Computed values

transition-state theory on rev-vdW-DF2//r2SCAN+rVV10 predicts that GaCl3 adsorbed on a full inhibitor layer of aniline (bound by aniline → C6H6N* + ½ H2; 2.6 per nm²), less one molecule per cell, on pristine Mo(110) (1.54 nm² cell) (remark: not checked against measurements; with estimated vibrations) has an Arrhenius parameter E_a of molecular desorption at 250 °C of 1.41 eV, a log10(k_des/s⁻¹) for molecular desorption at 150 °C of 0.4, a log10(k_des/s⁻¹) for molecular desorption at 250 °C of 3.6 and a log10(k_des/s⁻¹) for molecular desorption at 350 °C of 5.8.

B3LYP-D4/C-PCM gives the transition state in the aqueous cleavage of the Zn-O bond of Zn(OH)(H2O)2-OIn(OH)2(H2O) (a cluster model of an oxide of In, Ga, Zn or Sn, such as IGZO or ITO) by water (3 further explicit waters, in pure water, hydrolysis; at this point: Zn-O breaks) an interatomic distance r(Zn-O) for the bond to the departing group of 2.934 Å and an imaginary frequency magnitude of 97 cm^-1.

DFT-r2SCAN gives AlB2-type NbB2 (P6/mmm) (remark: not checked against measurements) a (ρ₀λ)_a, constant mean free path of 6.10 ×10⁻¹⁶ Ω m², a product of bulk resistivity and electron mean free path for current along c, with constant mean free path of 5.88 ×10⁻¹⁶ Ω m² and a product of bulk resistivity and electron mean free path, averaged over current directions, with constant mean free path of 6.03 ×10⁻¹⁶ Ω m².

HSE06 ΔSCF on r2SCAN+rVV10 geometries predicts that a Hf atom (bonded to 4 O, and to O of the surface) of intact adsorbed Hf(OEt)4 on hydroxylated α-cristobalite SiO2(101) (single silanols, 4.9 OH/nm²) (coverage 0.61 per nm²) (remark: not checked against measurements; at best metastable, as a reacted form is lower; less sure for a transition metal in a compound) has a core-level Hf 4f7/2 binding-energy shift (relative to Hf bonded to 4 O in gaseous Hf(OEt)4) of 0.18 eV.